With RPBE, we obtain for diffusive transport of chlorine along the Σ5[001](310) symmetric tilt GB in tungsten (bcc) (remark: the same calculation in r2SCAN missed its lab check) an E_segr vs the solute in its ground-state site in bulk W (<0 = bound) of -1.87 eV.